Task: estimate the LDA result for the (10-10) surface of IrPd3 (P-3m1) (9.4 Å film).
Answer: surface energy 2.11 J m⁻²

Task: estimate the PBE result for CrMo2B12 (Immm) (remark: doubtful: it includes the strain energy of another functional's geometry).
Answer: mixing enthalpy with respect to Immm CrB4 and Immm MoB4 17.27 meV per atom

Q: What does PBE give for wurtzite boron phosphide (10-10) (11.1 Å thick)?
A: The mean nearest-neighbor separation is 1.923 Å, the extent of the slab's atomic coordinates along the surface normal is 9.268 Å and the closest atom–atom distance is 1.833 Å.

Task: estimate the PBEsol result for InGa2Sn3 (I-4m2) (remark: doubtful: it includes the strain energy of another functional's geometry).
Answer: mixing enthalpy with respect to I-4m2 GaSn and I-4m2 InSn 14.34 meV per atom

Q: What does AM05 give for the (111) surface of Cs2SnI6 (Fm-3m) (7.0 Å film)?
A: The VBM depth below vacuum is 5.48 eV.
Measurements on Cs2SnI6 (Fm-3m) find an ionisation energy of 5.92 eV (approximate value, X-ray photoelectron spectroscopy).

Task: estimate the LDA result for a two-dimensional (2D) nanosheet of ordered Sc2Se0.5S2.5 (remark: doubtful).
Answer: VBM depth below vacuum 6.69 eV

Task: estimate the LDA result for Ge3Si (P63mc).
Answer: theoretical Eg^dir 0.166 eV

Q: What does PBE+D3(BJ) give for WReS2Te2 (Pm)?
A: The mean bond length at the Te site for 3-fold coordination is 2.732 Å.

Task: estimate the LDA result for a two-dimensional (2D) nanosheet of SnSSe (Cm) (layer count 1) (remark: doubtful).
Answer: VBM depth below vacuum 6.35 eV

Q: What does PBE give for the (010) surface of TiSi (Cmmm) (6.1 Å film) (remark: doubtful: it includes the strain energy of another functional's geometry)?
A: The surface energy is 1.08 J m⁻².

Q: What does PBE give for Ta2NbRu3 (110) (P4/mmm) (4.3 Å thick)?
A: The DOS within ~0.2 eV of EF is 1.203 states/eV per atom.

Q: What does HSEsol give for Sn2Si3CGe4 (010) (Cm) (3.9 Å thick)?
A: The theoretical Eg^dir is 1.217 eV.

Task: estimate the MS2 result for a two-dimensional (2D) nanosheet of P-gold(I) bromide (number of layers: 3).
Answer: directional harmonic mean hole mass ⟨1/mh*⟩⁻¹ 0.380 m0

Task: estimate the MACE-MPA-0 (machine-learned potential) result for NiCu (C2/m).
Answer: cell volume per atom 11.4 Å³/atom

Q: What does PBEsol give for a neutral B interstitial (B_i) in AlBP2 (P-4m2) (32-atom host supercell)?
A: The largest displacement magnitude among host-lattice atoms is 0.774 Å.

Q: What does WC give for a thin film exposing the (11-20) face of barium disilicide (≈10 Å thick, Ba → Sc substitution at the outermost Ba sites)?
A: The theoretical VBM–CBM gap is 0.00 eV.

Q: What does PBEsol give for Hf replacing Ti (Hf_Ti) in Zr2TiN3 (P-3m1) (on 1 of 4 sublattice sites)?
A: The lattice parameter a is 3.164 Å, the c is 7.734 Å, the average bond length at the dopant site (6 nearest neighbors) is 2.202 Å and the per-atom volume change ΔV/V0 is 1.669 %.

Q: What does PBE give for MgCdZnO3 (11-20) (P3m1) (6.3 Å thick)?
A: The VBM depth below vacuum is 5.16 eV.

Q: What does r²SCAN give for GeSc2SeTe3 (010) (Imm2) (14.5 Å thick)?
A: The mean nearest-neighbor separation is 2.713 Å, the extent of the slab's atomic coordinates along the surface normal is 12.15 Å and the closest atom–atom distance is 2.460 Å.

Q: What does PET-OMat-S (machine-learned potential) give for LiFeN (P6_3mc)?
A: The c44 is 20.25 GPa, the Poisson's ratio (Hill) is 0.303, the polycrystalline longitudinal elastic wave velocity vl is 5.494 km/s, the polycrystalline transverse sound velocity is 2.919 km/s and the ΘD (elastic) is 440.5 K.

Q: What does LDA give for a two-dimensional (2D) nanosheet of ZrPtS2Se2 (Pm) (number of layers: 2)?
A: The theoretical Eg^dir is 0.743 eV.

Q: What does revPBE give for S replacing Br (S_Br) in alpha-titanium nitride bromide (12.5% S substitution) (remark: doubtful: the moment doesn't fit the electron count, so bands are partly filled on this k-mesh)?
A: The total magnetic moment per cell is 0.554 μB and the maximum local spin moment is 0.220 μB.

Q: What does LDA give for a two-dimensional (2D) nanosheet of ScGe2SbSe5 (P3m1) (layer count 1) (remark: doubtful)?
A: The VBM depth below vacuum is 6.40 eV.

Q: What does vdW-DF2 give for TiGeO4 (010) (Cmmm) (16.3 Å thick)?
A: The VBM depth below vacuum is 7.88 eV.

Q: What does PBE give for MgCdTeS (Cm)?
A: The crystal density is 4.168 g/cm³, the mean nearest-neighbor separation is 2.583 Å, the lattice parameter a is 7.608 Å, the b is 13.12 Å, the c is 7.096 Å and the ∠(a, c) of the conventional cell is 90.11 deg.

Q: What does EAM (force field) give for the (10-10) surface of hcp Ni (P63/mmc) (8.5 Å film)?
A: The surface energy is 1.75 J m⁻².
Measurements on Ni (Fm-3m) find a mean surface energy of 1.73 J/m².

Task: estimate the LDA result for a (100) film of Pt2GeSi (about 7 Å thick (on the ordered crystal's own axes)).
Answer: DOS within ~0.2 eV of EF 0.393 states/eV per atom

Q: What does r²SCAN+rVV10 give for CeCo2Si2 (100) (I4/mmm) (7.8 Å thick)?
A: The WF is 4.20 eV.

Q: What does LDA give for CsMn2P2 (101) (I4/mmm) (7.4 Å thick)?
A: The WF is 3.64 eV.

Task: estimate the r²SCAN result for SnPbSeTe (100) (P4/nmm) (4.4 Å thick).
Answer: VBM depth below vacuum 4.79 eV

Task: estimate the PW91 result for a two-dimensional (2D) nanosheet of NaIn2Ga3O6 (remark: doubtful: it includes the strain energy of another functional's geometry).
Answer: enthalpy of mixing from the two-dimensional end members InGaO2 and NaGaO2 of the same structure type -70.56 meV per atom

Q: What does PBE give for the (11-20) surface of HgZnTe2 (R3m) (8.9 Å film)?
A: The VBM depth below vacuum is 5.01 eV.